First-principles data

* Cd2STe (#160): PBE mean atomic volume 31.4 A^3/atom